r2SCAN+rVV10 gives Al2Ba6TeO12 (Fmmm) a cell volume per atom of 15.1 Å³ per atom.